| Formula | Symmetry | Method | Density of states within about 0.2 eV of the Fermi energy [states/eV per atom] | Average v$_F$ [10⁵ m/s] |
|---|---|---|---|---|
| HfFeIrTl | F$\bar{4}$3m, No. 216 | TM | 0.307 | 2.243 |